r2SCAN+rVV10 predicts that tetraarsenic trisulfide (As$_4$S$_3$) [No. 160] has a theoretical minimum direct band gap of 2.48 eV. HSE06 predicts that As$_3$BiCu$_3$La$_3$ [No. 161] has a theoretical minimum direct band gap of 0.49 eV. r2SCAN gives Be$_2$ClP [No. 122] a theoretical minimum direct band gap of 3.12 eV. HSE06 gives Al$_3$AsSiTe$_7$Zn$_2$ [No. 6] a theoretical minimum direct band gap of 1.87 eV, a density of 4.80 g/cm3 and an energy above the lowest-energy combination of other phases of 57 meV per atom. HSE06 gives O$_5$Tl$_5$V [No. 4] a theoretical minimum direct band gap of 2.42 eV. HSE06 gives MgBeF4 [Cmcm] a theoretical minimum direct band gap of 9.78 eV. HSE06 predicts that NaBO2 [P63/m] has a theoretical minimum direct band gap of 5.68 eV. HSE06 gives beryllium bromide (BeBr$_2$) [No. 137] a theoretical minimum direct band gap of 5.36 eV. HSE06 predicts that Cs$_3$TaTe$_4$ [No. 62] has a theoretical minimum direct band gap of 2.38 eV. HSE06 gives O$_3$ReZn [No. 155] a theoretical minimum direct band gap of 2.75 eV. HSE06 gives Cl$_2$P$_6$SeSi [No. 14] a theoretical minimum direct band gap of 0.91 eV and a theoretical band-gap energy (incl. SOC) of 0.91 eV. HSE06 gives HSTm [No. 187] (remark: 4f levels left out) a theoretical minimum direct band gap of 3.07 eV and a theoretical band-gap energy (incl. SOC) of 2.40 eV.